Simulation summary

Compound & Case & Theory & Remark & Result \\
\hline
tetragonal SnO(001) on an orthorhombic P(010) substrate & - & r²SCAN+rVV10 & - & work of separation 0.31 J/m²; shortest distance across 3.70 Å; interface dipole -0.22 eV \\
hexagonal CdS(11$\bar{2}$0) on a cubic RuGe(100) substrate & - & r²SCAN+rVV10 & - & work of separation 1.34 J/m²; shortest distance across 2.32 Å; interface dipole 0.47 eV \\
pyrite-type PtAs$_2$(100) on an orthorhombic Zn$_2$SnO$_4$(001) [spinel (100)] substrate & - & r²SCAN+rVV10 & - & work of separation 1.19 J/m²; shortest distance across 1.82 Å; interface dipole 1.23 eV \\
C2/m As2Te3(001) on I4/mmm BaO2(001) & - & r²SCAN+rVV10 with HSE06 band edges & - & valence offset (film less substrate) 1.02 eV; conduction offset (film less substrate) -2.17 eV \\
Ru2P on 6H-SiC(0001) & - & r²SCAN with HSE06 band edges & this method failed its lab check & electron barrier 1.24 eV; hole barrier 1.66 eV \\
PtTeSe/HfSeS van der Waals heterostructure & - & r²SCAN+rVV10 with HSE06 band edges & this method failed a lab check: barrier for holes & hole barrier from the lower sheet into the upper -0.472 eV \\
monolayer Bi2Se3 on Zr(0001) & - & r²SCAN+rVV10 & the sheet didn't stay whole & unrelaxed work of separation 5.343 J/m²; spacing 1.956 Å; work function of the contact 4.398 eV; change of vacuum level on adding the sheet 0.580 eV \\
antimony occupying germanium or silicon sites at the interface of silicon grown on (001)-oriented Si$_{0.75}$Ge$_{0.25}$ & 1.66×10¹⁴ atoms/cm² & HSE06 & the alloy is an ordered stand-in & segregation energy (from the interior of Si0.75Ge0.25) 0.00 eV; segregation energy (from the interior of Si) -0.01 eV; partition energy (inside Si less inside Si0.75Ge0.25) 0.01 eV \\
orthorhombic Sr$_2$Ta$_2$O$_7$(010)/perovskite GdGaO$_3$(001) interface & - & r²SCAN+rVV10 with HSE06 band edges & 4f levels left out & valence offset (film less substrate) -1.03 eV; conduction offset (film less substrate) -2.50 eV \\
Sc3CoC4 on SiGe(001) & - & r²SCAN with HSE06 band edges & this method failed its lab check & electron barrier 0.42 eV; hole barrier 0.61 eV \\
Pm-3m YAg(110) on P21/c Sr2B2O5(101) & - & r²SCAN+rVV10 with HSE06 band edges & this method failed a lab check: a barrier's change between two metals on one substrate & electron barrier 0.74 eV; hole barrier 5.43 eV \\
Os on AlGaSb2(110) & - & r2SCAN & - & interface energy 1.33 J/m² \\